DFT-LDA predicts that Pt5Nb3 (No. 123) has a near-Fermi-level density of states (DOS, window half-width ≈ 0.2 eV) of 0.658 states/eV per atom. PBEsol+DMFT predicts that TaMoS2Se2 (R3m) has a maximum long-time d-shell magnetic moment in the paramagnetic phase of 0.000 μ_B, a maximum instantaneous local moment of a d shell of 1.758 μ_B and a mass enhancement m*/m of 1.007. MACE-MPA-0 (machine-learned potential) gives In4Cu6AgAu (No. 156) a volume of 16.5 Å³ per atom. GW (G0W0 from r2SCAN) gives HfSi3C4 (Amm2) (Imm2 order with 42% unlike pairs) a threshold energy for strong absorption (10 per micrometer) of 3.322 eV, a R(589 nm) of 26.44 %, an index of refraction at 589 nm of 3.117, an extinction coefficient κ (λ = 589 nm) of 0.000, an index of refraction at 193 nm of 2.800 and an extinction coefficient κ (λ = 193 nm) of 1.945. vdW-DF-cx gives MnLa2MgO6 (No. 148) a highest spin moment of any atom of 2.540 μ_B. r2SCAN meta-GGA predicts that V2AlO6 (C2/m) has a mean bond length between the Al site and its 6 nearest neighbours of 1.918 angstrom. r2SCAN meta-GGA predicts that Al4CuPtCaSr (No. 5) (Amm2 atomic arrangement) has a near-Fermi-level density of states (DOS, window half-width ≈ 0.4 eV) of 0.402 states/eV per atom. BEEF-vdW predicts that GaIn4CuO8 (No. 216) (remark: doubtful: it includes the strain energy of another functional's geometry) has an E_form of -1.40 eV/atom. r2SCAN meta-GGA gives Ag2SbAlTe4 (No. 5) an E_form of -0.18 eV/atom. HSE06 hybrid DFT gives ordered AlAs0.4Sb0.6 (No. 166) (+2% strain applied along the [0001] axis) a near-Fermi-level density of states (DOS, window half-width ≈ 0.2 eV) of 0.317 states/eV per atom. DFT (PBEsol) gives AlTiSe3 (No. 62) a net magnetic moment μ of 0.20 Bohr magnetons per atom. r2SCAN+D3(BJ) gives C10H6Br2AgI4N2 (No. 2) (under an applied pressure of 1 GPa) a volume of 17.0 Å³ per atom. PET-MAD-S 1.6 (machine-learned potential) predicts that Au4Pd3Sc2 (No. 12) has an E_form of -0.71 eV/atom. MVS gives VW2O6 (No. 136) a net magnetic moment μ of 0.32 Bohr magnetons per atom. MACE-MPA-0 (machine-learned potential) predicts that SnAuCo (No. 139) has a bulk elastic modulus of 92 GPa. HSE06 hybrid DFT gives W2Nb2CN2 (No. 44) a volume of 11.4 Å³ per atom. DFT (PBEsol) predicts that GaTi4C3 MAX phase (biaxial ε∥ = -1%, (0001) plane) has a near-Fermi-level density of states (DOS, window half-width ≈ 0.4 eV) of 0.267 states/eV per atom, a strain-induced change in total energy of 3.429 meV atom⁻¹ and an average in-plane normal stress (+ tensile, − compressive) of -4.724 GPa. DFT (PBEsol) predicts that ZrTiPt2Pd4 (P4/mmm) has a near-Fermi-level density of states (DOS, window half-width ≈ 0.2 eV) of 0.377 states/eV per atom. DFT (PBEsol) gives SnRb2Po2 (No. 72) a me* of 0.72 m0. DFT (PBEsol) predicts that Si5Se5S (No. 8) (using the Ge5Se5S cell parameters) has a near-Fermi-level density of states (DOS, window half-width ≈ 0.4 eV) of 0.352 states/eV per atom. HSE06 hybrid DFT predicts that InCoHf2 (No. 123) (collinear AFM, moments changing sign from one (100) plane to the next) (remark: doubtful: it includes the strain energy of another functional's geometry) has a relative energy (reference: run with ferromagnetic initial moments) of 23.85 meV per Co atom. HSE06+D3(BJ) predicts that TiZrHf4S2Se10 (No. 1) (biaxial ε∥ = +3%, (001) plane) has a calculated direct gap Eg,dir of 1.131 eV. r2SCAN+rVV10 predicts that Ge6H22N2O6P2 (No. 14) has a calculated direct gap Eg,dir of 4.123 eV. PET-OMat-S (machine-learned potential) predicts that LaYFe2CGe2 (Cm) (+1% uniaxial strain along [100]) has a volume of 17.4 Å³ per atom. HSE06 hybrid DFT predicts that RhNiF6 (No. 149) has a calculated energy band gap of 1.90 eV. r2SCAN meta-GGA gives CoNi6Si7 (No. 123) a near-Fermi-level density of states (DOS, window half-width ≈ 0.4 eV) of 0.347 states/eV per atom. DFT (PBEsol) predicts that Ca2Ag3Ga (R-3m) has a C33 of 104.0 GPa, a C44 of 21.22 GPa, a Poisson's ratio νH in the Hill approximation of 0.314, a speed of sound (longitudinal, polycrystalline) of 4.007 km/s, a transverse sound velocity vt of the polycrystalline aggregate of 2.087 km/s and a θD^el of 253.0 K. MS0 predicts that Hf3MgN (No. 221) has a volume of 17.4 Å³ per atom. HSE06 hybrid DFT predicts that AgGdMg2 (No. 139) has a transverse sound velocity vt of the polycrystalline aggregate of 1.862 km/s and a θD^el of 219.9 K. PBEsol+DMFT gives Cr6Fe7 (No. 166) (biaxial ε∥ = +1%, (0001) plane) a maximum long-time d-shell magnetic moment in the paramagnetic phase of 0.736 μ_B, a maximum instantaneous local moment of a d shell of 2.282 μ_B and a mass enhancement m*/m of 1.637. DFT (PBEsol) gives GaPt2Li2 (No. 71) a near-Fermi-level density of states (DOS, window half-width ≈ 0.2 eV) of 0.233 states/eV per atom. HISS+SOC gives C4H4N6Te5 (No. 14) a calculated direct gap Eg,dir of 1.473 eV and a hole effective mass (harmonic mean over directions) of 2.519 m0.